| crystal | system | theory | remark | number of contacts from film O to electrode Ti, normalized by interface area [per nm²] | minimum O(film)–Ti(electrode) interatomic distance d_min [Å] | mean contact distance between the film's oxygen and the electrode's titanium atoms [Å] | number of contacts from film Hf to electrode Ti, normalized by interface area [per nm²] | minimum Hf(film)–Ti(electrode) interatomic distance d_min [Å] | mean contact distance between the film's hafnium and the electrode's titanium atoms [Å] |
|---|---|---|---|---|---|---|---|---|---|
| short-circuited TiN(111)/Pca2_1-HfO2(001)/TiN(111) heterostructure with each electrode terminated by its Ti plane | 8 cation planes thick, rock-salt TiN strained to fit the film, abrupt single-domain model, polarization counted from cubic fluorite, with 1/2 O removed for each outermost cation at its top interface, polarized away from the top interface, at the interface that the polarization points toward | r²SCAN+rVV10 | not checked against measurements | 12.7 | 1.97 | 2.12 | 28.0 | 2.84 | 3.30 |